Computed values

Compound & Case & Method & C-H bond length in the transition state (breaking bond) [Å] & Forming H-O bond distance at the TS [Å] & TS imaginary mode frequency with a frozen slab (absolute value) [cm^-1] & net atomic Bader charges summed over the adsorbate in the transition state [e] & ΔE_ZPE‡ for the forward reaction [eV] \\
\hline
reaction cod* + O* → cyclo[CCH2CH2CHCHCH2CH2CH]* + OH* on Ru(0001) & cod: 1,5-cyclooctadiene & rev-vdW-DF2 & 1.47 & 1.27 & 1477 & -1.27 & -0.13 \\